First-principles data

transition-state theory on ωB97M(2)//PBE0-D3(BJ) run on gas-phase reaction SiMe3(OMe) + NH3 → SiMe2(NH2)(OMe) + CH4 (remark: not checked against measurements; the barrier from the reactants' complex may be much higher) finished: log10 of the effective first-order rate constant in s⁻¹ for 100 Pa of coreactant at 200 °C = -20.5, log10 of the effective first-order rate constant in s⁻¹ for 100 Pa of coreactant at 300 °C = -16.5, log10 of the effective first-order rate constant in s⁻¹ for 100 Pa of coreactant at 400 °C = -13.7
transition-state theory on ωB97M-V//PBE0-D3(BJ) run on gas-phase reaction SnMe(NMe2)3 + HF → SnF(NMe2)3 + CH4 (remark: not checked against measurements; the barrier from the reactants' complex may be much higher) finished: log10 of the effective first-order rate constant in s⁻¹ for 100 Pa of coreactant at 200 °C = -7.4, log10 of the effective first-order rate constant in s⁻¹ for 100 Pa of coreactant at 300 °C = -5.7, log10 of the effective first-order rate constant in s⁻¹ for 100 Pa of coreactant at 400 °C = -4.5
transition-state theory on r2SCAN-D4//PBE0-D3(BJ) run on the gas-phase reaction Ge(OtBu)4 + HF → GeF(OtBu)3 + tBuOH (remark: not checked against measurements; the barrier from the reactants' complex may be much higher) finished: log10 of the effective first-order rate constant in s⁻¹ for 100 Pa of coreactant at 200 °C = -0.3, log10 of the effective first-order rate constant in s⁻¹ for 100 Pa of coreactant at 300 °C = 0.2, log10 of the effective first-order rate constant in s⁻¹ for 100 Pa of coreactant at 400 °C = 0.6
transition-state theory on ωB97M(2)//PBE0-D3(BJ) run on gas-phase reaction La(iPr-fmd)3 + H2O → La(OH)(iPr-fmd)2 + HiPr-fmd, iPr-fmd: N,N'-diisopropylformamidinato (remark: not checked against measurements; the saddle lies below the separated products; the reactants first form a complex; the barrier from the reactants' complex may be much higher) finished: log10 of the effective first-order rate constant in s⁻¹ for 100 Pa of coreactant at 300 °C = 6.8, log10 of the effective first-order rate constant in s⁻¹ for 100 Pa of coreactant at 400 °C = 6.1